Simulation summary

[GW (G₀W₀@PBEsol)] CdZn2Te3 (C2221), Hg substituting for Zn (site 2 of 2), 1 in 8: calculated maximum gap around the Fermi energy = 1.518 eV, calculated highest occupied to lowest unoccupied eigenvalue gap = 1.518 eV
[mBEEF] Al3 As5 Ga3 Sb1 (Pm), lead on the aluminum site (PbAl) (site 1 of 3), 1 in 12: calculated maximum gap around the Fermi energy = 0.573 eV, calculated highest occupied to lowest unoccupied eigenvalue gap = 0.000 eV